At the r2SCAN level, the fcc Rh(111) / 1 atomic plane of bcc Mo(110) / fcc Rh(111) junction (lowest layer named first, shared in-plane supercell holding 6:5:6 surface cells, peak strain 3%, angle between close-packed rows across the lower interface 19°, across the upper 19°, metal on the two sides in twinned orientations) (remark: an idealized interface; a layer is distorted or partly rebuilt) shows a Q_Bader/A of the lower Rh of -4.3 e/nm², an electrons lost per unit area by the Mo (Bader analysis, negative if gained) of 8.6 e/nm² and a net Bader charge per unit area of the upper Rh of -4.3 e/nm².